DFT results

Task: estimate the LDA+U result for the TiSiO4(100) surface in Cmmm, orthorhombic (9.4 Å slab).
Answer: valence band maximum below the vacuum level 7.9 eV